First-principles data

Calculations on TlIn5S6 [P21/m, no. 11] with r2SCANh yield a theoretical widest gap near the Fermi level of 1.840 eV and a theoretical gap between filled and empty levels of 1.840 eV.
With PBEsol, we obtain for lead substituting for aluminum in Ga5AlSb6 [Pmm2, no. 25] (1 of 4 replaced) (remark: doubtful) a substitution energy of 1.02 eV.
Calculations on barium substituting for potassium in beta-KP2SbSe6 [P21, no. 4] (1 of 4 replaced) with r2SCAN+rVV10 yield a net spin moment of the cell of 1 μB and a largest spin moment on one atom of 0.324 μB.
Calculations on the (100) surface of Ba5SSe4 [Immm, no. 71] (thickness t = 9.2 Å) with PBEsol+D3(BJ) yield a theoretical smallest direct gap of 2.006 eV.
With PBEsol, we obtain for a neutral Cd vacancy (site 2 of 4) in MgCd2ZnO4 [P3m1] (48-atom cell) (remark: doubtful: the moment doesn't fit the electron count, so bands are partly filled on this k-mesh) a net spin moment of the cell of 1.296 μB and a largest spin moment on one atom of 0.289 μB.
Calculations on CaRuSn [P4/nmm, no. 129] with r2SCAN+rVV10 yield a density of states within about 0.2 eV of the Fermi level of 0.354 states/eV per atom.
With r²SCAN, we obtain for SrCaMg8Ge6 [I4/mmm] a density of states within about 0.4 eV of the Fermi level of 0.146 states/eV per atom and an energy of mixing from SrMg4Ge3 and CaMg4Ge3 in the P4/mmm structure of 1.054 meV/atom.
Calculations on a neutral tungsten antisite on the molybdenum site (site 1 of 3) in NbWMo6 [P4/mmm, no. 123] (32 atoms per supercell, pure elements as reference) with OFR2 (remark: doubtful: it includes the strain energy of another functional's geometry) yield a defect formation energy of -0.03 eV.
With r²SCAN, we obtain for LuNiIn [P-62m] a density of states within about 0.4 eV of the Fermi level of 0.624 states/eV per atom.
Calculations on a neutral Cs vacancy (16-fold site) in Cs2Li4AsSb [Pmm2] (32-atom cell, from the pure elements) with r²SCAN yield a defect formation energy of 1.75 eV.
Calculations on a neutral cobalt antisite on the niobium site (next to 3 Co, 9 Cu, 1 Nb and 3 Ta) in TaNbCo2Cu2 [Cm, no. 8] (36 atoms per supercell, pure elements as reference) with r2SCAN+rVV10 yield a defect formation energy of 0.17 eV.
Calculations on the (100) surface of CrB-type MnB (thickness t = 4.4 Å) with r²SCAN yield a work function of 4.29 eV.
With rev-vdW-DF2, we obtain for Sc4PdAu2Ga [R-3m, no. 166] a density of states within about 0.4 eV of the Fermi level of 0.779 states/eV per atom.
With PBEsol, we obtain for nickel substituting for iron in UFe2B6 [Immm, no. 71] (dopant: Ni, 16.7%) a lattice constant a of 3.089 Å, a lattice constant b of 6.046 Å, a lattice constant c of 8.175 Å, a mean distance from the doped site to its 10 nearest neighbours of 2.148 Å and a change in volume per atom of 0.328 %.
Calculations on tin substituting for zirconium (site 3 of 3) in ScZr5N6 [C2/m, no. 12] (1 of 15 replaced) with HSE06 yield a density of states within about 0.4 eV of the Fermi level of 0.236 states/eV per atom.
With AM05, we obtain for the (100) surface of MnAg3Se4 [I-42m, no. 121] (thickness t = 8.8 Å) a density of states within about 0.2 eV of the Fermi level of 0.384 states/eV per atom, a spin polarisation near the Fermi level of 61.26 % and a largest spin moment on one atom of 3.443 μB.